1. SrPtZn<sub>4</sub> in P-6m2: r2SCAN meta-GGA computed band gap 0.00 eV
2. MoSb4O12 in I4/mmm: HSE06 hybrid DFT computed band gap 2.53 eV
3. RbCu<sub>3</sub>F<sub>6</sub> in C2: HSE06 hybrid DFT computed band gap 0.00 eV
4. Ba3AuGa in C2/m: r2SCAN meta-GGA computed band gap 0.00 eV
5. Ca<sub>4</sub>P<sub>2</sub>Te in I-42d: HSE06 hybrid DFT computed band gap 2.41 eV
6. CrSbBr<sub>6</sub> in C2: r2SCAN+U+rVV10 computed band gap 1.50 eV
7. BaGa2Te4 in Cccm: HSE06 hybrid DFT computed band gap 1.21 eV
8. Ni2CoBr6 in C2/m: HSE06 hybrid DFT computed band gap 3.42 eV
9. C<sub>4</sub>H<sub>4</sub>N<sub>4</sub>O in P2<sub>1</sub>/c: r2SCAN+rVV10 computed band gap 3.25 eV
10. InSe3 in P1: HSE06 hybrid DFT computed band gap 1.40 eV
11. EuMg2Sb2 in P-3m1: HSE06 hybrid DFT computed band gap 1.04 eV
12. Ba<sub>2</sub>AlTe<sub>4</sub> in P2<sub>1</sub>/m: HSE06 hybrid DFT computed band gap 0.00 eV
13. PbFCl-type europium fluorobromide: HSE06 hybrid DFT computed band gap 3.28 eV
14. Cs<sub>2</sub>BaZnF<sub>6</sub> in Fm-3m: HSE06 hybrid DFT computed band gap 7.47 eV
15. Sr<sub>3</sub>CdPdO<sub>6</sub> in R-3c: r2SCAN meta-GGA computed band gap 2.22 eV
16. Cu<sub>3</sub>Sb(PO<sub>4</sub>)<sub>4</sub> in Pm: HSE06 hybrid DFT computed band gap 1.37 eV
17. Ga<sub>2</sub>BiAs in P-4m2: HSE06 hybrid DFT computed band gap 0.00 eV
18. Li5PuO6 in C2/m: r2SCAN meta-GGA computed band gap 1.83 eV
19. Ga<sub>2</sub>Al<sub>2</sub>Sb<sub>2</sub>O<sub>9</sub> in Pbam: HSE06 hybrid DFT computed band gap 3.97 eV
20. BaAu<sub>2</sub>SbSe<sub>4</sub> in I222: r2SCAN+rVV10 computed band gap 0.00 eV
21. CoPaI<sub>6</sub> in P-31m: r2SCAN+U+rVV10 computed band gap 1.13 eV
22. Rb<sub>2</sub>LiGa<sub>3</sub>F<sub>12</sub> in R-3m: HSE06 hybrid DFT computed band gap 7.86 eV
23. Mg3CrN3 in Cmcm: HSE06 hybrid DFT computed band gap 1.59 eV
24. potassium zinc pyrophosphate in P4<sub>2</sub>/mnm: r2SCAN meta-GGA computed band gap 4.99 eV